a C dangling bond (backed by three C, a C on a Si site of the top layer) with B in place of the C near the interface of SiO2 on the polar faces of 4H-SiC (model 4), 1.1 Å into the 4H-SiC from interface 1, the Si face, (0001), of 4H-SiC against SiO2 by r2SCAN (remark: one site in one model; not checked against measurements) → passivation reaction energy (negative if exothermic) exchanging atoms with α-rhombohedral B and graphite (Fermi level at mid-gap of 4H-SiC) -2.87 eV
cubic gallium nitride GaN (#216), [100] tensile deformation with full transverse and shear relaxation by r2SCAN → transverse strain (perpendicular to the load and to [010], at 30% tensile strain) -5.3 %, transverse strain (perpendicular to the load and to [010], at 32.5% tensile strain) -5.4 %
a free-standing (111) film of 5 cation layers cut from non-polar orthorhombic (Pbcn) ZrO2, indexed on a 5.0 × 5.6 × 5.2 Å cell, with 1 HF taken up on each face per 48 Å² cell by r2SCAN+rVV10 (remark: not checked against measurements; the Pbcn crystal isn't quite a minimum; it may have no barrier to the lower form; sensitive to the arrangement of H; only metastable; the k-mesh can miss a band edge) → electron affinity (from the bulk band edge, face with the higher vacuum level) 2.78 eV, electron affinity (from the bulk band edge, face with the lower vacuum level) 2.22 eV
α-cristobalite SiO2(101) with 4.9 single silanols per nm², gain peak (mostly the umbrella of CH3 bonded to Al) in the infrared difference spectrum (after less before, reacting groups only, field normal to the surface, 20 cm-1 line width) of the step Hf-O-H* + AlMe3 → Hf-O-AlMe2* + CH4 (earlier: HfCl4 binds at O-H and loses Cl as HCl, then H2O replaces the grafted group's Cl with OH, releasing HCl (three times)), 1.6 nm² cell by r2SCAN+rVV10 (remark: not checked against measurements; the product may have lower forms) → infrared intensity gained (per cell, as that of one line of the same height) 24 km/mol
O interstitial near the amorphous HfO2/amorphous InGaZnO4 interface, 4.5 Å inside a-InGaZnO4 from interface 2, coordinated by 2 O (q = +2) or by 1 In and 2 Zn (q = -2), EF = EV of a-InGaZnO4, O2 molecule reference by HSE06 (remark: one site in one model; not converged with the cell's size; not checked against measurements) → formation energy (charge +2) -0.60 eV, formation energy (charge +1) 0.02 eV
MoO2Cl2 adsorbed on bare rutile-phase GeO2(110), undissociated, 0.93 molecules/nm² by ωB97M-V//r2SCAN+rVV10 (remark: not checked against measurements; depends on the slab's thickness) → adsorption energy (negative if bound) -1.60 eV
gallium zinc oxide (amorphous, 1 Ga per 1 Zn), Ga atom (bonded to 4 O at 1.80 to 1.90 Å) (the lower in coupling of 2 such), undefected host, quenched structure no. 4 by LAK on r2SCAN geometries (remark: such values missed their lab check; a learned potential made the glass) → quadrupole coupling C_Q of ⁷¹Ga -12.2 MHz
Rh(111)/Pca2_1-Hf0.5Zr0.5O2(111)/Rh(111) junction in short circuit, 6 cation planes thick, ordered alloy, fcc Rh strained to fit the film, abrupt single-domain model, polarization counted from cubic fluorite, with 1/2 O removed and 1/2 F added for each outermost cation at its top interface, polarized toward the top interface by r2SCAN+rVV10 (remark: not checked against measurements; includes any change in the interface's reconstruction) → energy change from the stoichiometric interface (relative to O2 and F2 at 0 K, uncorrected) -0.39 eV per O replaced
Ni at the Ru(0001)/O-terminated α-quartz SiO2(0001) coincidence interface, one solute per 0.82 nm² of interface, lattice-matched at 13:4 surface cells with a 13.9° twist, mismatch strain of -0.9% and -0.9% taken up by SiO2 by r2SCAN (remark: this method missed its lab check; an idealized interface, with no sites tried inside the SiO2; the fracture surfaces are metastable; the bare oxygen-rich face may have a lower form) → Rice-Wang change in the work of separation per solute atom (negative if embrittling) (solute on the Ru fracture surface) 0.31 eV, change in the work of separation per area (solute on the Ru fracture surface) 0.06 J/m²
the aqueous cleavage of the Si-O bond of SiH2(GeH3)-OH (a cluster model of SiGe) by HF2⁻, 3 further explicit waters, etchant at 1 mol/L, associative path by LC-ωPBE-D3(BJ)/SMD//B3LYP-D4 (remark: this method missed its lab check; the change with temperature is unreliable; rough, as its top isn't a saddle) → log10 of the Eyring rate per bond in s⁻¹ (80 °C, 1 mol/L of etchant) 3.8
rutile SnO2 (P42/mnm), F on O's site next to In on Sn's site, charge +1, spin 1/2, about Cs symmetry, nucleus: Sn with 6 O at 2.05 to 2.08 Å, 4.87 Å from the atom with the most spin, mean of 2 alike by r2SCAN on HSE06 geometries → net spin on the atom (in its Voronoi cell) 0.000 electrons
hydroxylated wurtzite ZnO(0001), with 5.6 bridging OH per nm², recoil ejection of Zn from the surface, primary knock-on atom Zn, 2.37 Å deeper than the outermost atom, 4 Zn–O bonds to the slab, directed along the normal toward vacuum, 1.08 nm² cell, 0 K by r2SCAN → mean length of its Zn-O bonds to the surface (before the kick) 1.98 Å, Bader charge of the kicked Zn (before the kick) 1.27 e, mean Bader charge of the O bonded to it (before the kick) -1.28 e